Within RPBE//rev-vdW-DF2, scission of surface-bound Mo(CH2CHCH2)(CH2CHCH) into surface-bound Mo(CH2CHCH2) and CH2CHCH on Mo(110) (remark: this method puts whole depositions too far uphill) is found to have a reaction energy (each species adsorbed separately) of 0.09 eV.
OH_ads → H_ads + O_ads on the (10-11) surface of ruthenium was studied in rev-vdW-DF2 (remark: not checked against measurements), where its reaction energy (each species adsorbed separately) equals -0.59 eV.